Computed values

TaNiP (Pnma), r2SCAN structure, axes b < a < c by HSE06 -> G/A (ballistic) across (111) 0.162 ×10¹⁵ S/m²
LaNiSb (P63/mmc), r2SCAN structure by HSE06 -> G/A (ballistic) across (0001) 0.0874 ×10¹⁵ S/m², G/A (ballistic) across (10-10) 0.167 ×10¹⁵ S/m², G/A (ballistic) across (11-20) 0.166 ×10¹⁵ S/m², G/A (ballistic) across (10-11) 0.159 ×10¹⁵ S/m²
orthorhombic GeLuRh (Pnma), after r2SCAN structural relaxation, unit cell with b < a < c by PBEsol -> G/A (ballistic) across (111) 0.347 ×10¹⁵ S/m²
tetragonal B2C2La (P4/mbm), r2SCAN-relaxed structure by PBEsol -> G/A (ballistic) across (001) 0.348 ×10¹⁵ S/m², G/A (ballistic) across (100) 0.487 ×10¹⁵ S/m², G/A (ballistic) across (110) 0.488 ×10¹⁵ S/m², G/A (ballistic) across (101) 0.403 ×10¹⁵ S/m², G/A (ballistic) across (111) 0.419 ×10¹⁵ S/m²